Simulation summary

compound; system; theory; remark; result
NiCl₂ (101̄4) surface; ligand transfer Cl* + CF3COOH → CF3COO* + HCl, which hands CF3COO to a top Ni atom (originally bonded to 5 Cl), 1.44 nm² cell; transition-state theory on r2SCAN+rVV10; "this method missed its lab check on barriers; a lower path may exist; the products lie above the transition state"; "log10 of the rate of crossing the barrier in s⁻¹ (from the gas at 1 Torr, per free site, 150 °C) 0.2; log10 of the rate of crossing the barrier in s⁻¹ (from the gas at 1 Torr, per free site, 250 °C) 0.2; log10 of the rate of crossing the barrier in s⁻¹ (from the gas at 1 Torr, per free site, 350 °C) 0.2; log10 of the rate constant of crossing the barrier in s⁻¹ (from the adsorbed state, 150 °C) 2.1; log10 of the rate constant of crossing the barrier in s⁻¹ (from the adsorbed state, 250 °C) 4.1; log10 of the rate constant of crossing the barrier in s⁻¹ (from the adsorbed state, 350 °C) 5.6"
Al/Sc-terminated Al₃Sc(111) with H at the transition state for inward diffusion; the most weakly bound atom of an adsorbed layer of 10.3 H atoms/nm² (9 per cell), with the others left on the surface, between its most stable site up to 2.15 Å deep and that 2.15 to 4.3 Å deep; rev-vdW-DF2; -; "height of H above the clean surface's top atoms -1.49 Å; distance from H to the nearest Al 1.80 Å; distance from H to the nearest Sc 1.95 Å; distance from H to the nearest other H of the layer 2.65 Å; Bader charge of H -0.95 e"